Computed values

Within r²SCAN+rVV10, the reaction Ge-Se + CH3OH → Ge-OCH3 + H-Se of one molecule with one Ge-Se bond in a-GeSe (at one 2.58 Å bond picked as typical, with the attacked Ge bonded to 2 Se and 1 Ge, and the leaving Se to 3 Ge at angles of 92° and 93° to the bond) (remark: not checked against measurements; a learned potential made the glass; includes a lasting rearrangement of the glass) is found to have an energy of the molecule beside the bond before it reacts (relative to the free gas and the empty glass) of -0.01 eV.
An O atom (bonded to 4 In; 3.51 Å from the defect) at interstitial H (charge +1; as a hydroxyl; nearest metals In at 2.6 Å, In at 2.7 Å, In at 2.8 Å, Zn at 3.0 Å and In at 3.1 Å) in amorphous InZnO_x (In/Zn = 1/1) was studied in HSE06 on r²SCAN geometries (remark: such values missed their lab check; a learned potential made the glass), where its quadrupole coupling C_Q of ¹⁷O equals -1.65 MHz.
Within r²SCAN+rVV10//rev-vdW-DF2, Al(N(CH3)2)(CH3O)* ⟶ Al(CH3O)* + N(CH3)2* over the Al termination of D023-type ZrAl3(110) (remark: this method puts whole depositions too far uphill) is found to have a reaction energy (each species adsorbed separately) of -0.02 eV.
the reaction Co(acac)3* → Co(CH3C(O)CHC(CH2)O)(acac)2* + H* on Si-terminated CoSi2(111) precovered with 4.0 CH3 per nm² (1.49 nm² cell, acac: acetylacetonate) was studied in RPBE//rev-vdW-DF2 (remark: it binds differently on the clean surface), where its energy of the transition state less that on the clean surface, both relative to the gas equals 0.06 eV.
Within harmonic transition-state theory on rev-vdW-DF2, the elementary step SiH(CH3)3* → Si(CH3)3* + H* on O-covered Mo(110) with 10.7 preadsorbed O atoms per nm² (lateral cell area: 1.12 nm²) (remark: this method missed its lab check on clean surfaces' barriers; the layer has a lower arrangement that the search missed; the barrier may be too high, as the path starts above the reactants' lowest state; the saddle has no imaginary mode on a rigid slab; any barrier to entering the layer is left out; may be too fast, as any rise to the separated fragments isn't counted) is found to have a log10 of the reaction probability per collision from the gas (300 °C, if the layer doesn't block it) of -2.4.
the gas-phase formation of TaH2F3 and HF from TaHF4 and H2 by protonolysis was studied in ωB97M-V//ωB97X-D3(BJ) (remark: this method missed its lab check on transition metals' reaction enthalpies), where its reaction enthalpy at 298 K equals 174.6 kJ/mol, its Gibbs energy of reaction at 100 °C and 1 bar equals 166.1 kJ/mol, its Gibbs energy of reaction at 200 °C and 1 bar equals 164.1 kJ/mol, its Gibbs energy of reaction at 300 °C and 1 bar equals 162.3 kJ/mol and its Gibbs energy of reaction at 400 °C and 1 bar equals 160.6 kJ/mol.
Within ωB97M-V/C-PCM//B3LYP-D4, Si–O bond cleavage in SiF3-OSiH3 (a cluster model of SiO2) by HF2⁻ in aqueous solution (no extra explicit waters, [etchant] = 1 mol/L, by an associative mechanism) (remark: this method missed its lab check; with so few waters the separated reactants lie too high, so the etchant seems too reactive) is found to have a Gibbs energy of the first intermediate relative to the separated reactants (adduct, 25 °C) of -31.2 kJ/mol, a Gibbs energy of the second transition state relative to the separated reactants (Si-F forms and H transfer, 25 °C) of 31.2 kJ/mol, a Gibbs energy of the second intermediate relative to the separated reactants (adduct, 25 °C) of -42.4 kJ/mol, a Gibbs energy of the third transition state relative to the separated reactants (Si-O breaks, 25 °C) of -31.0 kJ/mol and a Gibbs energy of the product complex relative to the separated reactants (25 °C) of -48.2 kJ/mol.
The recoil ejection of HfF from the surface of (-111) facet of monoclinic HfO2, bare before replacement of O by 2 F at 3.1 nm⁻² (kick along the outward surface normal applied to HfF as a unit, bridging ligands included, 4 Hf-O, 2 Hf-F and 1 F-Hf surface bonds, Hf 1.78 Å beneath the topmost atom, 1.31 nm² supercell, T = 0 K) was studied in r²SCAN molecular dynamics (remark: not checked against measurements), where its outward kinetic energy left to the HfF2O once it has escaped (estimated after a recoil of 17.88 eV) equals 1.73 eV, its outward kinetic energy left to the HfF2O once it has escaped (estimated after a recoil of 20.44 eV) equals 3.85 eV and its outward kinetic energy left to the HfF2O once it has escaped (estimated after a recoil of 31 eV) equals 11.19 eV.
C migration by the interstitial mechanism in TaSi2 (P6222) was studied in PBEsol on rescaled r²SCAN geometries (remark: not checked against measurements), where its migration barrier for diffusion along [001] (without zero-point energy) equals 0.75 eV and its migration barrier for diffusion along [001] (with zero-point energy from r2SCAN) equals 0.71 eV.
H loss from SiH4* to form SiH3* and H* on the Si-terminated (112) facet of tetragonal-phase WSi2 already carrying 7.2 Si adatoms per nm² (lateral cell area: 1.24 nm²) was studied in harmonic transition-state theory on rev-vdW-DF2 (remark: this method missed its lab check on clean surfaces' barriers), where its log10 of the forward rate constant in s⁻¹ (200 °C) equals 3.8, its log10 of the forward rate constant in s⁻¹ (300 °C) equals 5.0, its log10 of the forward rate constant in s⁻¹ (400 °C) equals 5.9 and its log10 of the reaction probability per collision from the gas (300 °C) equals -6.6.
Within HSE06, the complex formed by boron substituting for aluminum and magnesium substituting for aluminum in wurtzite AlN (charge +1, spin 1, about Cs symmetry, nucleus: Al with 4 N at 1.86 to 1.90 Å, 1.9 Å from the atom with the most spin, mean of 2 alike) is found to have a quadrupole coupling eQVzz/h of ²⁷Al of 4.09 MHz, a field-gradient asymmetry η of 0.58, a net spin on the atom (in its Voronoi cell) of 0.003 electrons, a net s spin on the atom (in its PAW sphere) of -0.003 electrons, a net p spin on the atom (in its PAW sphere) of -0.003 electrons and a net d spin on the atom (in its PAW sphere) of 0.005 electrons.
Within r²SCAN+rVV10, the reaction O-H* + AlCl3 → O-AlCl2* + HCl (first ligand exchange) on α-Al2O3(0001) after chlorination, with 5.1 terminal Cl/nm² and 5.1 bridging OH/nm² (lateral cell size 1.37 nm²) is found to have a zero-point correction to the activation barrier (from the adsorbed state) of -0.04 eV, a zero-point correction to the transition-state energy (relative to the separated reactants) of -0.01 eV, a zero-point correction to the adsorption energy before reaction of 0.03 eV and a zero-point correction to the reaction energy (from the separated reactants to the separated products) of -0.13 eV.
Within PBEsol ΔSCF on r²SCAN+rVV10 geometries, a C atom (bonded to 3 H and C, and to Ru of the surface) of intact adsorbed W(NtBu)2(NMe2)2 on pristine Ru(0001) (adsorption density 0.63 nm⁻²) (remark: not checked against measurements; partly dissociated, with a bond stretched by over 18%; at best metastable, as a reacted form is lower) is found to have a core-level C 1s binding-energy shift (relative to C bonded to 3 H and C in gaseous W(NtBu)2(NMe2)2, after adding the adsorbate-free surface's work function) of -0.40 eV.
Within LAK with a full core hole on r²SCAN geometries, an O atom (neighbours Ga at 1.82 Å (which has 4 O), Zn at 1.95 Å (5 O), Zn at 2.06 Å (4 O), In at 2.14 Å (6 O)) in amorphous In-Ga-Zn oxide (In:Ga:Zn = 2:1:3) (defect-free, quenched sample 5, 1 eV broadening, energy scale calibrated to ZnO's measured peak) (remark: not checked against measurements; a learned potential made the glass) is found to have a peak cross-section of the O K-edge absorption (1st of 3 peaks) of 0.91 Mb, a peak cross-section of the O K-edge absorption (2nd of 3 peaks) of 0.92 Mb and a peak cross-section of the O K-edge absorption (3rd of 3 peaks) of 0.52 Mb.
The recoil ejection of C from the surface of free sheet of graphene (kick along the outward normal to the C atom, which has 3 C-C bonds to the surface and is outermost, 3.91 nm² cell at 0 K) was studied in r²SCAN molecular dynamics (remark: this method missed its lab check on differences between elements' cohesive energies; from the kinematics of one elastic head-on hit from behind, so not a sputtering threshold), where its minimum He ion energy to give the threshold recoil equals 27.7 eV, its minimum Ne ion energy to give the threshold recoil equals 22.2 eV, its minimum Ar ion energy to give the threshold recoil equals 29.2 eV, its minimum Kr ion energy to give the threshold recoil equals 47.4 eV, its minimum Xe ion energy to give the threshold recoil equals 67.6 eV and its minimum electron energy to give the threshold recoil equals 103 keV.
the gas-phase dissociation SnCl3(hfac)⁺ → SnCl3⁺ + hfac (hfac: hexafluoroacetylacetonato) was studied in ωB97M-V//ωB97X-D3(BJ) (remark: not checked against measurements), where its dissociation energy at 0 K equals 1.80 eV.
Within r2SCAN, an O atom (bonded to 3 In and 1 Zn at 1.98 to 2.35 Å) in amorphous In-Zn oxide (In:Zn = 5:1) (defect-free, quenched sample 5) (remark: such values missed their lab check; a learned potential made the glass) is found to have a quadrupole coupling C_Q of ¹⁷O of -2.83 MHz and a field-gradient asymmetry η of 0.40.
Within RPBE//rev-vdW-DF2, SiH3N(CH3)2* → N(CH3)2* + SiH3* on silicon-terminated C54-TiSi2(111) with 8.8 preadsorbed Si atoms/nm² (lateral cell area: 1.36 nm²) (remark: it binds differently on the clean surface; the clean surface's value is doubtful) is found to have an energy of the transition state less that on the clean surface, both relative to the gas of 0.51 eV.
diffusion of Co along the Σ11 (113)[1-10] symmetric tilt GB in fcc Cu was studied in RPBE (remark: the same calculation in r2SCAN missed its lab check), where its activation energy including any defect formation (along [1-10]) equals 1.27 eV, its activation energy including any defect formation (along [33-2]) equals 1.62 eV, its activation energy in the easiest direction minus the bulk's equals -0.57 eV and its activation energy in the easiest direction minus the bulk's, plus the segregation energy equals -0.57 eV.
Within PBEsol on HSE06 geometries, the complex formed by calcium substituting for yttrium and nitrogen substituting for oxygen in bixbyite Y2O3 (charge +2, spin 1, on the Y site with 6 O at a mean 2.28 Å, about C1 symmetry, nucleus: N with 1 O at 1.26 Å, 1 Ca at 2.45 Å and 2 Y at 2.67 to 2.70 Å, part of the defect and with the most spin) is found to have an isotropic ¹⁴N hyperfine coupling a of 11.4 MHz, an axial ¹⁴N hyperfine coupling b (A∥ = a + 2b) of -16.4 MHz, a quadrupole coupling eQVzz/h of ¹⁴N of 2.19 MHz and a net spin on the atom (in its Voronoi cell) of 1.224 electrons.
an In dangling bond (backed by two P and one O) with Si in place of the In near the interface of Al2O3 on In-terminated InP(001) (0.3 Å into the InP from interface 2, the lower cation-terminated (001) face of InP against Al2O3) was studied in HSE06 (remark: one site in one model; the defect moves or rebonds away from this site), where its net spin moment (charge state +1) equals 1 μB, its length of the Si atom's shortest bond, to O (charge state +1) equals 1.643 Å, its intrinsic atomic orbital (IAO) charge of the Si atom (charge state +1) equals 0.98 e and its largest Hirshfeld spin of one atom, on Si (charge state +1) equals 0.44 μB.
Within r2SCAN, an O atom (bonded to 3 Ga; 2.57 Å from the defect) at two interstitial H from a split H2 (charge 0; as one H on metal and a hydroxyl; the metals nearest to either H are Ga at 1.6 Å, Ga at 2.4 Å, Ga at 2.5 Å, Zn at 2.8 Å and Ga at 3.0 Å) in amorphous GaZnO_x (Ga/Zn = 5/1) (remark: not checked against measurements; a learned potential made the glass; with the core hole its sign may differ) is found to have an initial-state O 1s binding-energy shift (relative to its element's mean in the defect-free film) of 0.10 eV and an initial-state O 1s binding-energy shift (relative to the same atom without the defect) of -0.49 eV.
The complex formed by boron substituting for gallium and indium substituting for gallium in hexagonal GaN (charge +1, spin 1/2, about C1 symmetry, nucleus: N with 3 Ga at 1.93 Å, with the most spin) was studied in HSE06, where its principal ¹⁴N hyperfine value (smallest in size) equals -5.98 MHz, its principal ¹⁴N hyperfine value (middle in size) equals -6.00 MHz, its principal ¹⁴N hyperfine value (largest in size) equals 107 MHz and its core-polarization part of the isotropic ¹⁴N hyperfine coupling equals -38.1 MHz.
Within r2SCAN, phosphorus on the gallium sublattice at the Ga-core 90° Shockley partial dislocation in gallium arsenide GaAs (F-43m, cubic) (Burgers vector 1/6⟨112⟩, line along ⟨110⟩, glide plane (111), core structure: glide set, with the double-period reconstruction, one defect per 16.0 Å of line) (remark: this method missed its lab check in Si; includes the potential of a charged line, which depends on the cell) is found to have a binding energy to the dislocation (positive if they attract, Fermi level 0.21 eV above the valence band) of 1.77 eV and a binding energy to the dislocation (positive if they attract, Fermi level 0.82 eV above the valence band) of 1.61 eV.